Simulation summary

| Formula | Space group | System | Method | Remark | Result |
|---|---|---|---|---|---|
| InGaZnO$_{4}$ | R3m, No. 160 | under uniaxial strain of -0.75% in the [1$\bar{1}$00] direction | r2SCAN meta-GGA | - | static relative permittivity 10.6 |
| ScZr$_{2}$Al | P4/mmm, No. 123 | - | DFT (PBEsol) | - | C$_{13}$ 71.03 GPa; C$_{33}$ 121.3 GPa; C$_{44}$ 57.97 GPa; VRH Poisson's ratio 0.307; v$_{L}$ (polycrystal) 5.278 km s⁻¹; polycrystalline shear wave velocity 2.787 km s⁻¹ |
| SrCo2In2 | I4/mmm | - | r2SCAN meta-GGA | - | lowest zone-center optical phonon frequency (negative if imaginary) 105.0 cm-1 |
| RbIn$_{2}$TlSe$_{4}$ | P$\bar{6}$m2, No. 187 | biaxially strained by +1% in the (10$\bar{1}$0) plane | DFT (PBEsol) | without LO-TO splitting | top zone-centre optical mode 200 cm-1 |